{"formula": "Cs3LuI6", "sg": "C2", "xc": "r2SCAN, static, by perturbation theory", "maximum static SHG coefficient for parallel polarizations [pm/V]": 0.76, "static powder d_eff [pm/V]": 0.53}
{"formula": "Ca2Si5N8", "sg": "Cc", "xc": "r2SCAN, static, by perturbation theory", "maximum static SHG coefficient for parallel polarizations [pm/V]": 1.14, "static powder d_eff [pm/V]": 0.716}
{"formula": "Ca3Sc4O9", "sg": "R32", "xc": "r2SCAN, static, by perturbation theory", "maximum static SHG coefficient for parallel polarizations [pm/V]": 2.01, "static powder d_eff [pm/V]": 1.388}
{"formula": "RbNa2ScCl6", "sg": "C2", "xc": "r2SCAN, static, by perturbation theory", "maximum static SHG coefficient for parallel polarizations [pm/V]": 0.13, "static powder d_eff [pm/V]": 0.08}
{"formula": "CdSeO4 (cadmium selenate)", "sg": "Pmn2_1", "xc": "r2SCAN, static, by perturbation theory", "maximum static SHG coefficient for parallel polarizations [pm/V]": 2.43, "static powder d_eff [pm/V]": 1.36}
{"formula": "C12H5N18", "sg": "P-1", "xc": "the static χ⁽²⁾, static, by perturbation theory", "maximum static SHG coefficient for parallel polarizations [pm/V]": 0.00, "static powder d_eff [pm/V]": 0.00}